According to r²SCAN, Ag2SiSe3 in P21/c, no. 14 has a u_rms(Ag) along a at 298 K of 0.176 Å, an RMS atomic displacement (Ag, b axis, 298 K) of 0.171 Å, a u_rms,∥c(Ag, 298 K) of 0.219 Å, a u_rms(Si) along a at 298 K of 0.114 Å, an RMS atomic displacement (Si, b axis, 298 K) of 0.113 Å and a u_rms,∥c(Si, 298 K) of 0.118 Å.
At the r²SCAN level, behoite (beryllium hydroxide) shows a u_rms(Be) along a at 298 K of 0.084 Å, an RMS atomic displacement (Be, b axis, 298 K) of 0.084 Å, a u_rms,∥c(Be, 298 K) of 0.085 Å, a u_rms(O) along a at 298 K of 0.087 Å, an RMS atomic displacement (O, b axis, 298 K) of 0.086 Å and a u_rms,∥c(O, 298 K) of 0.095 Å.
At the r²SCAN level, SnCoMn2 in Imm2, no. 44 shows a u_rms(Sn) along a at 298 K of 0.075 Å, an RMS atomic displacement (Sn, b axis, 298 K) of 0.075 Å and a u_rms,∥c(Sn, 298 K) of 0.088 Å.
According to r2SCAN+U, MnInB2O6 in P-1, no. 2 has a u_rms(B) along a at 298 K of 0.063 Å, an RMS atomic displacement (B, b axis, 298 K) of 0.065 Å, a u_rms,∥c(B, 298 K) of 0.073 Å, a u_rms(O) along a at 298 K of 0.068 Å, an RMS atomic displacement (O, b axis, 298 K) of 0.070 Å and a u_rms,∥c(O, 298 K) of 0.084 Å.